Compound	Case	Functional	Remark	Result
otherwise clean Si(001)-2×1 with one Ga atom substituted at the nearest equivalent top-layer site that is not bonded to the site	reaction H* + H* → H2(g) (recombinative desorption) at the two atoms of one dimer (Si-H and Si-H), lateral cell area of 2.36 nm²	HSE06-D3(BJ)//r2SCAN+rVV10	not checked against measurements	ΔE to the non-interacting products (reaction energy) 2.06 eV; ΔE(ads. products), pre-desorption reaction energy 1.98 eV; energy needed to release the adsorbed product into the gas phase 0.09 eV
splitting of chemisorbed CHOH into adsorbed COH and a hydrogen adatom on Al-terminated Al$_3$Ta(110)	-	rev-vdW-DF2	not checked against measurements	energy change of the surface reaction, each species adsorbed on its own 0.68 eV
CH$_3$N(CH$_3$)CH$_2$C(CH$_3$)O(ads) → CH$_3$N(CH$_3$)CH$_2$C(CH$_2$)O(ads) + H(ads) on Ni-terminated δ-Ni$_2$Si(100) (axes b < a < c)	-	rev-vdW-DF2	not checked against measurements	energy change of the surface reaction, each species adsorbed on its own -0.14 eV
amorphous Si$_3$N$_4$ surface with 4.3 NH$_2$ nm⁻² and 4.3 NH nm⁻²	reaction Hf(NMe2)4 → HfC8H24N4* (in which the surface's N-Si bond parts; Hf(NMe2)4 = tetrakis(dimethylamido)hafnium), slab cell with a surface area of 1.16 nm²	HSE06-D3(BJ)//r2SCAN+rVV10	not checked against measurements; its edge-sharing tetrahedra may be unusually reactive; one patch of a glass that a learned potential made; other bonds change too; the slab has a lower form	reaction energy from the separated reactants to the adsorbed products, with the surface annealed -2.22 eV
the reaction CCH2CH2C* + O* → CCH2CHC* + OH* on Ru(0001)	-	r2SCAN+rVV10//rev-vdW-DF2	not checked against measurements	energy change of the surface reaction, each species adsorbed on its own 0.50 eV
CH$_2$NH* dissociation into CH$_2$* and NH* on the Al/Ir-terminated IrAl(110) surface	-	optB88-vdW//rev-vdW-DF2	not checked against measurements	energy change of the surface reaction, each species adsorbed on its own 0.12 eV
reaction Ta(N(CH3)2)5* → Ta(N(CH3)2)4* + N(CH3)2* on N-terminated ε-TaN(10-11)	-	r2SCAN+rVV10//rev-vdW-DF2	this method puts whole depositions too far uphill	energy change of the surface reaction, each species adsorbed on its own -2.53 eV
(2×1) phase of H-covered Ge(001)	reaction C (second layer) + Ge (top layer) → C (top layer) + Ge (second layer) (direct exchange between the top two layers; the two bonded atoms swap places directly, with no adatom or vacancy to help), lateral cell area of 2.56 nm²	rev-vdW-DF2//r2SCAN+rVV10	not checked against measurements	net energy change on reaction, ΔE -0.82 eV
the reaction CH2OH* → CH2* + OH* on Si/Ti-terminated C54-TiSi2(131) (axes a < b < c)	-	RPBE//rev-vdW-DF2	not checked against measurements	energy change of the surface reaction, each species adsorbed on its own -1.52 eV
MoI* → Mo* + I* on Mo(111)	-	RPBE//rev-vdW-DF2	this method puts whole depositions too far uphill	energy change of the surface reaction, each species adsorbed on its own -0.13 eV
the reaction W(CH3)6* → W(CH3)5* + CH3* on Si-terminated tetragonal WSi2(112)	-	r2SCAN+rVV10//rev-vdW-DF2	this method puts whole depositions too far uphill	energy change of the surface reaction, each species adsorbed on its own -2.24 eV
non-crystalline HfO$_2$ with 6.7 surface OH groups per square nanometer	reaction O-H* + Hf(NMe2)4 → O-Hf(NMe2)3* + HNMe2 (Hf(NMe2)4 = tetrakis(dimethylamido)hafnium) at a full inhibitor layer of hexafluoroacetylacetone (enol) (bound by Hhfac + OH* → C5HO2F6* + H2O; 2.5 per nm²), slab cell with a surface area of 1.19 nm²	HSE06-D3(BJ)//r2SCAN+rVV10	not checked against measurements; a surface atom is drawn up, over an unknown barrier; one patch of a glass that a learned potential made	energy of the adsorbed products relative to the separated reactants 1.18 eV; reaction energy to the fully separated products, referenced to the separated reactants 0.82 eV
Si(111) with a full layer of F, one on each top Si atom	etch step (*Si)3Si• + FNO(g) → (*Si)3SiF + NO(g) (the dangling bond taking F from FNO), A = 1.15 nm² per surface cell	HSE06-D3(BJ)//r2SCAN+rVV10 with a ωB97M-V cluster correction	not checked against measurements	energy of the separated products relative to the separated reactants -3.13 eV; ΔE from separated reactants to adsorbed products, prior to desorption -3.22 eV; energy of the desorbed gaseous product relative to its adsorbed state 0.09 eV
amorphous SiO2 with 4.1 OH per nm²	reaction O-H* + HfCl4 → O-HfCl3* + HCl at a full inhibitor layer of trimethoxy(propyl)silane (bound by Si(nPr)(OMe)3 + H* → SiC5H13O2* + CH4O; 2.8 per nm²), 1.45 nm² cell	optB88-vdW//r2SCAN+rVV10	not checked against measurements; one patch of a glass that a learned potential made; the slab has a lower form	energy of the adsorbed products relative to the separated reactants -0.05 eV
the reaction CH3CCH* → CH3CC* + H* on Ir(111)	-	RPBE//rev-vdW-DF2	not checked against measurements	energy change of the surface reaction, each species adsorbed on its own 0.51 eV
step in which adsorbed BH$_3$ and adsorbed Cl react to give adsorbed BH$_2$ and adsorbed HCl on Rh(111)	-	r2SCAN+rVV10//rev-vdW-DF2	not checked against measurements; the slab's lower magnetic state isn't used	energy change of the surface reaction, each species adsorbed on its own 1.62 eV
the reaction CH2CH* → CH2C* + H* on N/Ti-terminated TiN(100)	-	optB88-vdW//rev-vdW-DF2	not checked against measurements	energy change of the surface reaction, each species adsorbed on its own 0.88 eV
the reaction CCCC* → CCC* + C* on Al-terminated RuAl(100)	-	r2SCAN+rVV10//rev-vdW-DF2	not checked against measurements	energy change of the surface reaction, each species adsorbed on its own 1.22 eV
reaction Pt(cyclo[C(CH2)CHCHCHCH])* → Pt* + cyclo[C(CH2)CHCHCHCH]* on Si-terminated PtSi(011) (axes b < a < c)	-	r2SCAN+rVV10//rev-vdW-DF2	this method puts whole depositions too far uphill	energy change of the surface reaction, each species adsorbed on its own 0.54 eV
silicon-rich hydrogenated amorphous silicon nitride (SiN:H) with 13% H (modelled as Si52N56H16)	reaction Si-H + H2O → Si-OH + H2 of one molecule with one Si-H bond, at one 1.49 Å bond picked for a low transition state, with the attacked Si bonded to 1 H, 2 N and 1 Si, and the leaving H to 1 Si	r2SCAN+rVV10	this method missed its lab check on reaction energies; the glass is a bond-switching model	final-state energy relative to the free reactant molecule and pristine glass (by-product in the gas phase, negative if exoergic) -1.22 eV
amorphous-phase Al$_2$O$_3$	reaction Al-O + NH3 → Al-NH2 + H-O of one molecule with one Al-O bond, one bond selected for low E$_{TS}$, r = 1.83 Å, CN(attacked Al) = 5 O, CN(leaving O) = 3 Al, θ(Al–O–Al) = 118° and 148° relative to the bond	PBE0-D3(BJ) on r2SCAN+rVV10 geometries	the same calculation in r2SCAN+rVV10 missed its lab check on reaction energies; a learned potential made the glass; other bonds change too; the search is unsure in glasses with a metal; includes a lasting rearrangement of the glass	E(product) − E(empty glass) − E(free molecule) -0.02 eV
clean Pt(111) surface	reaction Mo(CO)6 → Mo(CO)5* + CO*, slab cell with a surface area of 1.07 nm²	rev-vdW-DF2//r2SCAN+rVV10	not checked against measurements; its electronic state is in doubt	reaction energy from the separated reactants to the adsorbed products, with the surface annealed -3.18 eV
reaction cyclo[CCCHCHCH]* → CCHCHCHC* on Ru/Si-terminated CsCl-type RuSi(110)	-	optB88-vdW//rev-vdW-DF2	not checked against measurements	energy change of the surface reaction, each species adsorbed on its own -0.06 eV
surface reaction BHCl$_2$_ads → BHCl_ads + Cl_ads on single-crystal Co(0001)	-	RPBE//rev-vdW-DF2	not checked against measurements	energy change of the surface reaction, each species adsorbed on its own -0.61 eV
surface reaction Al(CH$_3$)$_2$* + TiCl$_4$* ⟶ Al(CH$_3$)$_2$Cl* + TiCl$_3$* on the Al-terminated Al$_3$Ti(110) slab	-	r2SCAN+rVV10//rev-vdW-DF2	this method puts whole depositions too far uphill; an adsorbate has partly split; may include the slab's own magnetism	energy change of the surface reaction, each species adsorbed on its own 0.41 eV
clean W(110) surface	reaction Ti(NMe2)4 → Ti(NMe2)3* + NMe2* (Ti(NMe2)4 = tetrakis(dimethylamido)titanium), slab cell with a surface area of 1.13 nm²	RPBE//r2SCAN+rVV10	not checked against measurements	energy of the adsorbed products relative to the separated reactants 0.16 eV
splitting of chemisorbed SiCl$_2$I$_2$ into adsorbed SiCl$_2$I and an iodine adatom on Si-terminated CoSi$_2$(111)	-	RPBE//rev-vdW-DF2	not checked against measurements	energy change of the surface reaction, each species adsorbed on its own -0.94 eV
clean Cu(111) surface	reaction [C2H3O2]* + MoO2Cl2 → Cl* + [C2H3O2]MoO2Cl* at a full inhibitor layer of acetic acid (bound by AcOH → C2H3O2* + ½ H2; 6.7 per nm²), slab cell with a surface area of 1.48 nm²	r2SCAN+rVV10	not checked against measurements	energy of the adsorbed products relative to the separated reactants -0.74 eV
the reaction HCl* → Cl* + H* on Si-terminated NbSi2(10-12)	-	optB88-vdW//rev-vdW-DF2	not checked against measurements	energy change of the surface reaction, each species adsorbed on its own -1.62 eV
hydroxylated m-ZrO$_2$(001) with 7.5 bridging OH groups per nm²	reaction O-H* + Zr(NMe2)4 → O-Zr(NMe2)3* + HNMe2 (first ligand exchange), lateral cell area of 1.07 nm²	rev-vdW-DF2//r2SCAN+rVV10	not checked against measurements	best-site reaction energy including product desorption, from separated reactants to separated products (best of the sites found) -2.37 eV
amorphous-phase MgSiO$_3$	reaction Si-O + H2O → Si-OH + H-O of one molecule with one Si-O bond, single typical site, bond length 1.62 Å, target Si coordination: 4 O, leaving O coordination: 1 Si and 2 Mg, angles to the bond at O: 98°, 130°	rev-vdW-DF2 on r2SCAN+rVV10 geometries	the same calculation in r2SCAN+rVV10 missed its lab check on reaction energies; a learned potential made the glass; other bonds change too; the search is unsure in glasses with a metal; the attacked bond doesn't fully break	E(product) − E(empty glass) − E(free molecule) 0.46 eV
the reaction Co(Me-amd)* → Co* + Me-amd* on Al/Co-terminated CoAl(110)	Me-amd: N,N'-dimethylacetamidinate	rev-vdW-DF2	this method puts whole depositions too far uphill; the program warned about an electronic state	energy change of the surface reaction, each species adsorbed on its own -0.27 eV